DFT results

formula  symmetry  system  theory  remark  result
zinc-blende GaAs  F-43m  Ga on As's site next to Si on As's site, charge 0, spin 1/2, about C1 symmetry, nucleus: Ga with 3 As at 2.42 to 2.49 Å and 1 Ga at 2.50 Å, 2.5 Å from the atom with the most spin  DD-PBE0 on HSE06 geometries  sensitive to the k-mesh  net spin on the atom (in its Voronoi cell) 0.088 electrons
monoclinic ZrO2  P21/c  F on O's site next to Si on Zr's site, charge 0, spin 1/2, on the O site with 4 Zr at a mean 2.21 Å, about C1 symmetry, nucleus: F with 3 Zr at 2.21 to 2.33 Å and 1 O at 2.48 Å, part of the defect, 2.76 Å from the atom with the most spin  PBEsol on HSE06 geometries  this charge is never the stable one  net spin on the atom (in its Voronoi cell) 0.049 electrons
baddeleyite-type HfO2  -  complex formed by an yttrium dopant on a hafnium site and an aluminum dopant on a hafnium site (Y_Hf–Al_Hf), charge -1, spin 1/2, about C1 symmetry, nucleus: Y with 7 O at 2.14 to 2.53 Å, part of the defect, 2.53 Å from the atom with the most spin  PBEsol on HSE06 geometries  this charge is never the stable one  net spin on the atom (in its Voronoi cell) 0.010 electrons
GaN  -  tungsten in an interstitial position (W_i), charge +1, spin 1/2, about Cs symmetry, nucleus: W with 3 N at 1.81 to 2.16 Å and 4 Ga at 2.34 to 2.71 Å, part of the defect and with the most spin  DFT-HSE06  -  net spin on the atom (in its Voronoi cell) 0.631 electrons; net s spin on the atom (in its PAW sphere) 0.057 electrons; net p spin on the atom (in its PAW sphere) 0.005 electrons; net d spin on the atom (in its PAW sphere) 0.534 electrons; net f spin on the atom (in its PAW sphere) 0.001 electrons
alpha-Al2O3  #167  complex formed by a zirconium dopant on an aluminum site and a chlorine dopant on an oxygen site (Zr_Al–Cl_O), charge 0, spin 1, about C1 symmetry, nucleus: Zr with 5 O at 2.11 to 2.31 Å and 1 Cl at 2.35 Å, part of the defect and with the most spin  DD-PBE0 on HSE06 geometries  the ground state is unsure  net spin on the atom (in its Voronoi cell) 1.292 electrons
ZrHfO4  #7  tantalum dopant on a hafnium site (Ta_Hf), polar orthorhombic phase, Hf and Zr in alternate (001) planes, charge -1, spin 1, about C1 symmetry, nucleus: Hf with 7 O at 2.05 to 2.27 Å, 3.53 Å from the atom with the most spin  PBEsol on HSE06 geometries  -  net spin on the atom (in its Voronoi cell) 0.009 electrons
Si  -  complex formed by hydrogen in an interstitial position and a substitutional selenium dopant (H_i–Se_Si), charge 0, spin 1/2, about C3v symmetry, nucleus: Si with 4 Si at 2.35 to 2.36 Å, 3.76 Å from the atom with the most spin, mean of 6 alike  DFT-HSE06  the cell is far too small for this state  net spin on the atom (in its Voronoi cell) 0.014 electrons; net s spin on the atom (in its PAW sphere) 0.002 electrons; net p spin on the atom (in its PAW sphere) 0.002 electrons; net d spin on the atom (in its PAW sphere) 0.001 electrons
4H-SiC  -  gold dopant on a silicon site (Au_Si), 4H polytype, charge +1, spin 1, on the hexagonal site of Si, about Cs symmetry, nucleus: C with 3 Si at 1.87 to 1.90 Å and 1 Au at 2.09 Å, 3.45 Å from the atom with the most spin, mean of 2 alike  r²SCAN on HSE06 geometries  the ground state is unsure  net spin on the atom (in its Voronoi cell) 0.159 electrons
sinoite (Si2N2O)  -  complex formed by an aluminum dopant on a silicon site and an aluminum dopant on a silicon site (Al_Si–Al_Si), charge +1, spin 3/2, about C1 symmetry, nucleus: Si with 1 O at 1.61 Å and 3 N at 1.70 to 1.77 Å, 3.51 Å from the atom with the most spin  PBEsol on HSE06 geometries  not a gapped ground state in this method  net spin on the atom (in its Voronoi cell) 0.001 electrons
hexagonal La2O3  P-3m1  Al on La's site next to interstitial O, charge +1, spin 1/2, about C1 symmetry, nucleus: La with 8 O at 2.31 to 2.97 Å, 2.97 Å from the atom with the most spin  r²SCAN on HSE06 geometries  -  net spin on the atom (in its Voronoi cell) -0.002 electrons
HfSiO4  #141  complex formed by a titanium dopant on a hafnium site and a phosphorus dopant on a silicon site (Ti_Hf–P_Si), charge -2, spin 1/2, about C1 symmetry, nucleus: Ti with 7 O at 2.05 to 2.55 Å, part of the defect and with the most spin  DFT-HSE06  -  net spin on the atom (in its Voronoi cell) 0.923 electrons; net s spin on the atom (in its PAW sphere) 0.005 electrons; net p spin on the atom (in its PAW sphere) 0.006 electrons; net d spin on the atom (in its PAW sphere) 0.896 electrons
rutile SnO2  -  molybdenum dopant on a tin site (Mo_Sn), charge 0, spin 1, about C2h symmetry, nucleus: Mo with 6 O at 2.01 to 2.06 Å, part of the defect and with the most spin  DD-PBE0 on HSE06 geometries  -  net spin on the atom (in its Voronoi cell) 1.616 electrons
zinc-blende GaP  F-43m  Pt on Ga's site, charge -2, spin 1/2, about Cs symmetry, nucleus: Ga with 4 P at 2.32 to 2.38 Å, 3.72 Å from the atom with the most spin, mean of 3 alike  PBEsol on HSE06 geometries  -  net spin on the atom (in its Voronoi cell) 0.026 electrons
AlN  -  complex formed by a zinc dopant on an aluminum site and an yttrium dopant on an aluminum site (Zn_Al–Y_Al), charge 0, spin 1/2, about Cs symmetry, nucleus: Y with 5 N at 2.14 to 2.82 Å, part of the defect, 2.17 Å from the atom with the most spin  PBEsol on HSE06 geometries  -  net spin on the atom (in its Voronoi cell) 0.029 electrons
InP  -  complex formed by a cadmium dopant on an indium site and a cadmium dopant on an indium site (Cd_In–Cd_In), charge -1, spin 1/2, about C2v symmetry, nucleus: In with 4 P at 2.54 to 2.57 Å, 4.88 Å from the atom with the most spin, mean of 4 alike  PBEsol on HSE06 geometries  probably depends on the cell's size  net spin on the atom (in its Voronoi cell) 0.000 electrons
zinc-blende SiGe  #216  vanadium in an interstitial position, an ordered alloy, charge +2, spin 3/2, about Td symmetry, nucleus: Si with 4 Ge at 2.39 to 2.47 Å and 1 V at 2.51 Å, 2.51 Å from the atom with the most spin, mean of 4 alike  DD-PBE0 on HSE06 geometries  -  net spin on the atom (in its Voronoi cell) 0.029 electrons
cubic Y2O3  #206  germanium dopant on an yttrium site (Ge_Y), charge 0, spin 1/2, on the Y site with 6 O at a mean 2.28 Å, about C3 symmetry, nucleus: Y with 6 O at 2.24 to 2.35 Å, 3.79 Å from the atom with the most spin, mean of 3 alike  DFT-HSE06  this charge is never the stable one  net spin on the atom (in its Voronoi cell) 0.005 electrons; net s spin on the atom (in its PAW sphere) 0.001 electrons; net p spin on the atom (in its PAW sphere) 0.003 electrons; net d spin on the atom (in its PAW sphere) 0.004 electrons; net f spin on the atom (in its PAW sphere) 0.001 electrons
beta-Si3N4  P63/m  Hf on Si's site next to a vacancy of N, charge 0, spin 1/2, on the N site with 3 Si at a mean 1.73 Å, about Cs symmetry, nucleus: Hf with 4 N at 2.01 to 2.74 Å, part of the defect and with the most spin  DD-PBE0 on HSE06 geometries  -  net spin on the atom (in its Voronoi cell) 0.268 electrons
Ge  -  arsenic–vacancy pair (E center) (v_Ge–As_Ge), at the measured lattice, charge -2, spin 1/2, about Cs symmetry, nucleus: Ge with 4 Ge at 2.46 to 2.53 Å, 2.53 Å from the atom with the most spin, mean of 2 alike  DD-PBE0 on HSE06 geometries  probably depends on the cell's size; sensitive to the k-mesh  net spin on the atom (in its Voronoi cell) 0.058 electrons